{"formula": "orthorhombic MoPt₂(013)", "sg": "Immm", "xc": "RPBE", "work function [eV]": 4.87}
{"formula": "hexagonal Hf₂Ni₃Si", "sg": "P6₃/mmc", "xc": "r²SCAN", "shear modulus [GPa]": 100, "Young's modulus [GPa]": 255}
{"formula": "tetragonal BeO₂Zn", "sg": "I4̄2d", "xc": "an optimally tuned hybrid with spin-orbit coupling", "computed band gap [eV]": 5.80}
{"formula": "inverse spinel Ga₂MgO₄", "sg": "Imma", "xc": "HSE", "volume [Å³ per atom]": 10.1}
{"formula": "bartelkeite (PbFeGe₃O₇(OH)₂·H₂O)", "xc": "r2SCAN+U", "largest atomic moment [μB]": 3.45, "magnetisation [T]": 0.00, "lead of parallel spins over the best other order [meV per magnetic atom]": -2}
{"formula": "rhombohedral Ca₃MoO₆", "sg": "R3̄", "xc": "r²SCAN", "density [g/cm³]": 3.76, "energy above competing phases [meV/atom]": -4, "cohesive energy [eV/atom]": 5.83}
{"formula": "rhombohedral AlSbTeZn", "sg": "R3m", "xc": "HSE", "computed band gap [eV]": 2.05}
{"formula": "orthorhombic IrSnY(210)", "sg": "Pnma", "xc": "the study of adsorption in HSE06+D4 (starting from r2SCAN's structures)", "adsorption energy of O by HSE06+D4 [eV]": -1.14, "adsorption energy of C by HSE06+D4 [eV]": 3.06, "adsorption energy of C less that of O by HSE06+D4 [eV]": 4.20}
{"formula": "hexagonal Ni₃SiZr₂", "sg": "P6₃/mmc", "xc": "r²SCAN", "density [g/cm³]": 7.65, "energy above competing phases [meV/atom]": 52, "cohesive energy [eV/atom]": 5.64, "states at Fermi level [per eV per atom]": 0.77}
{"formula": "monoclinic CaO₄Y", "sg": "Cm", "xc": "r²SCAN", "density [g/cm³]": 3.84, "energy above competing phases [meV/atom]": 104, "cohesive energy [eV/atom]": 5.52}
{"formula": "orthorhombic Ge₄Pd₄Tm₃(121)", "sg": "Immm", "xc": "RPBE", "adsorption energy of H by RPBE [eV]": -0.23, "adsorption energy of OH by RPBE [eV]": -1.04, "adsorption energy of H less that of OH by RPBE [eV]": 0.82}
{"formula": "NiAs-type PtSn(213̄0)", "xc": "r²SCAN", "work function [eV]": 4.64}
{"formula": "tetragonal Hf₄N₅Nb", "sg": "I4/m", "xc": "r²SCAN", "volume [Å³ per atom]": 11.4}
{"formula": "AgP15", "sg": "P-1", "case": "(1-11) surface", "xc": "r2SCAN+rVV10", "surface energy [J/m²]": 0.20}
{"formula": "trigonal H₂Mg₃O₄", "sg": "P3̄m1", "xc": "r2SCAN+rVV10", "formation energy [eV per atom]": -2.39}
{"formula": "monoclinic Al₂GeSi₃W₃(201̄)", "sg": "C2", "xc": "r²SCAN", "surface energy [J/m²]": 2.06}